Simulation summary

AlWGe [Fdd2, No. 43] / r2SCAN meta-GGA (remark: metallic, and in good metals electrons carry most of the heat) / K/μ 1.73 / vl 5.65 km s⁻¹ / S-wave velocity VS 3.22 km s⁻¹ / Debye sound velocity vD 3.58 km s⁻¹ / Debye characteristic temperature 433 K / minimum lattice thermal conductivity 1.1 W/(m·K)
Rh6GeB3 [P2_1/m, No. 11] / r2SCAN meta-GGA / minimum Rh–B interatomic distance 2.09 Å / minimum Rh–Ge interatomic distance 2.44 Å
ThFeBr6 [C2/c, No. 15] / r²SCAN+U+rVV10 / heat of formation -1.50 eV/atom
Pt2RhMg4 [R-3m, No. 166] / r2SCAN meta-GGA / minimum Mg–Pt interatomic distance 2.65 Å / minimum Mg–Rh interatomic distance 2.69 Å
Pd2Rh3 [R-3m, No. 166] / r2SCAN meta-GGA / orbital-resolved DOS at EF for Rh 4d (eV⁻¹ per Rh atom) 1.25 / orbital-resolved DOS at EF for Pd 4d (eV⁻¹ per Pd atom) 1.25
ThCoBN [P4/nmm] / r2SCAN meta-GGA / calculated E_gap 0.00 eV
IrPd2Se6 [C2/m, No. 12] / r²SCAN+rVV10 / elastic tensor component C44 50.6 GPa / elastic tensor component C55 38.1 GPa / elastic tensor component C66 20.6 GPa / elastic tensor component C15 19.8 GPa / elastic tensor component C25 7.2 GPa / elastic tensor component C35 25.2 GPa
Gd2VO8P [I-4m2, No. 119] / r2SCAN meta-GGA / volume per atom 13.1 Å^3/atom